{"compound": "Li2CuS2", "space_group": "Pmm2", "method": "GGA-PBE", "density of states within about 0.4 eV of the Fermi energy [states/eV per atom]": 0.534}
{"compound": "Cs2CuF6", "space_group": "Fm-3m", "system": "Rb substituting for Cs, 25% Rb", "method": "GGA-PBEsol", "remark": "doubtful: the average over energy may be far from the value at the Fermi level itself, and can even change the other way", "density of states within about 0.4 eV of the Fermi energy [states/eV per atom]": 0.341, "spin polarization ratio near the Fermi energy [%]": 80.94}
{"compound": "Cu2NiTi3S8", "space_group": "R-3m", "method": "GGA-PBEsol", "density of states within about 0.4 eV of the Fermi energy [states/eV per atom]": 0.474, "highest spin moment of any atom [μ_B]": 0.001}
{"compound": "NbWTe4", "space_group": "P-6m2", "system": "W_Te^{0} (next to 3 W), 24-atom cell", "method": "r²SCAN+rVV10", "density of states within about 0.4 eV of the Fermi energy [states/eV per atom]": 0.548}
{"compound": "Co3NiGeSi3", "space_group": "R3", "system": "Cu substituting for Ge, 1 in 4", "method": "optB86b-vdW", "density of states within about 0.4 eV of the Fermi energy [states/eV per atom]": 0.339}
{"compound": "HfTiN2", "space_group": "P4/mmm", "system": "Ti_Hf^{0}, 32-atom cell", "method": "r²SCAN", "density of states within about 0.4 eV of the Fermi energy [states/eV per atom]": 0.373}
{"compound": "fluorite-type Al2Cu", "space_group": "Fm-3m", "system": "Al_Cu^{0}, 24-atom cell", "method": "GGA-PBEsol", "density of states within about 0.4 eV of the Fermi energy [states/eV per atom]": 0.268}
{"compound": "TaNb3O8", "space_group": "C2/m", "method": "WC", "density of states within about 0.4 eV of the Fermi energy [states/eV per atom]": 0.469}
{"compound": "CuGaTe2", "space_group": "R3m", "system": "P substituting for Te (next to 1 Cu and 3 Ga), 12.5% P", "method": "revPBE", "remark": "doubtful: the average over energy may be far from the value at the Fermi level itself, and can even change the other way", "density of states within about 0.4 eV of the Fermi energy [states/eV per atom]": 0.186}
{"compound": "Sb2AsS2", "space_group": "C2/m", "system": "V_As^{0}, 30-atom cell", "method": "optB88-vdW", "density of states within about 0.4 eV of the Fermi energy [states/eV per atom]": 0.130}
{"compound": "SiTe2", "system": "In_Si in a sheet, 25% In", "method": "SCAN", "density of states within about 0.4 eV of the Fermi energy [states/eV per atom]": 0.395}
{"compound": "Sn3SiGe4", "space_group": "P3m1", "system": "Sn_i^{0}, 32-atom cell", "method": "RPBE", "density of states within about 0.4 eV of the Fermi energy [states/eV per atom]": 0.234}